Computed values

compound  space group  case  functional  remark  result
Rb2KTcO4 (rubidium potassium technetium oxide)  I-4  -  DFT-PBEsol  without LO-TO splitting  top zone-centre optical mode 788 cm-1
Ca5As4P4  C2/m  -  DFT (LDA)  -  isotropic aggregate V_S 3.338 km s⁻¹; θ_D from the mean sound velocity 388.7 K
(100)-oriented UBN surface  Cmcm  film thickness 7.1 Å  DFT-PBEsol  -  vacuum work function 3.35 eV
CoSb2O3Br2  -  S on the O site (site 2 of 2) in a sheet, sublattice concentration 1/12  DFT-PBEsol  not the ground state; doubtful  ionisation energy 5.11 eV
ScZrRh2 intermetallic  Fm-3m  (110)-oriented surface, film thickness 6.8 Å  DFT-r2SCAN  -  average distance from each atom to its closest neighbor 2.736 Å; vertical distance between the film's topmost and bottommost nuclei 4.831 Å; shortest interatomic distance 2.652 Å
MgZn4O5  R3m  N substituting for O (site 4 of 5), 6.67% N  DFT-r2SCAN  -  cell parameter a 3.230 Å; c-axis lattice parameter 39.30 Å; average distance from the dopant site to its 4 nearest neighbors 1.985 Å; ΔV_atom/V_atom 0.320 %
Zn3Se2Te  P63mc  S on the Te site, 25% S doping  DFT-r2SCAN  -  computed maximum gap around the Fermi energy 0.996 eV; computed occupied-unoccupied gap 0.996 eV
YGe2TaO8  I-4  neutral vacant O site (site 1 of 2), 24-atom supercell, referenced to the pure elements  DFT-HSE06  -  ΔE_f 3.86 eV